DFT (PBEsol) gives tetragonal Si3CGe2 (space group I-4m2) (remark: without LO-TO splitting) a highest Γ-point phonon frequency of 570 cm-1.
HSE06 hybrid DFT gives ThSeF2 (space group Pmmn) (remark: without LO-TO splitting) a highest Γ-point phonon frequency of 399 cm-1.
DFT (PBEsol) predicts that CdAl4P4Te (space group R3m) (+2% uniaxial strain along [11-20], other dimensions held) (remark: without LO-TO splitting) has a highest Γ-point phonon frequency of 435 cm-1.
DFT-LDA predicts that cubic TaWTiRu (space group F-43m) (remark: without LO-TO splitting) has a highest Γ-point phonon frequency of 293 cm-1.
DFT (PBEsol) predicts that trigonal GaAl2Sb3 (space group P3m1) (at p = 2 GPa) (remark: without LO-TO splitting) has a highest Γ-point phonon frequency of 335 cm-1.
PET-OMAD-S (machine-learned potential) predicts that Si-III (at p = 6 GPa) (remark: without LO-TO splitting) has a highest Γ-point phonon frequency of 510 cm-1. Measurements on Si (diamond, Fd-3m) at ambient pressure find a highest zone-centre phonon of 521 cm⁻¹ (Raman scattering).
r2SCAN meta-GGA predicts that orthorhombic MgZn3Se3Te (space group Pmm2) (in the unit cell of CdZn3Se3Te) (remark: without LO-TO splitting) has a highest Γ-point phonon frequency of 311 cm-1.
PET-MAD-S 1.6 (machine-learned potential) gives tetragonal Mg3AuZn2 (space group P4/mmm) (remark: without LO-TO splitting) a highest Γ-point phonon frequency of 276 cm-1.